Calculated properties

Task: estimate the r2SCAN + T-matrix and Boltzmann transport result for Mo on the Si site in zincblende SiC (charge state 0, 2 unpaired spins, defect concentration 1e20 cm⁻³) (remark: this method missed its lab check; leaves out scattering by the defect's spin or reorientation; may not be converged in the phonon mesh).
Answer: lattice thermal conductivity κ_L at 200 K 298 W m-1 K-1, lattice thermal conductivity κ_L at 400 K 176 W m-1 K-1 and lattice thermal conductivity κ_L at 600 K 126 W m-1 K-1